With HSE06, we obtain for NaLiAl2O4 (R-3m) a formation energy from the elements of -2.7 eV/atom.
With r2SCAN, we obtain for MgGaAlO4 (P4122) a formation energy from the elements of -2.8 eV/atom.
Calculations on Ba2ScNbO6 (P4/mmm) with r2SCAN yield a formation energy from the elements of -3.4 eV/atom.
Experiment gives VB (Cmcm) a formation enthalpy of -33.1 kcal/mol (298 K). Calculations on CrB-type VB (Cmcm) with r²SCAN+rVV10 yield a formation energy from the elements of -0.9 eV/atom.
Calculations on r-BS (R-3m) with r2SCAN yield a formation energy from the elements of -0.5 eV/atom.
Calculations on Be₃Te₂Se (Cmc2₁) with HSE06 yield a formation energy from the elements of -0.6 eV/atom.
With r2SCAN, we obtain for Lu₂Co₂Ga₁₀H (I4mm) (spin-restricted) a formation energy from the elements of -0.3 eV/atom.
With r2SCAN, we obtain for LiNbB2O6 (P21) a formation energy from the elements of -2.6 eV/atom.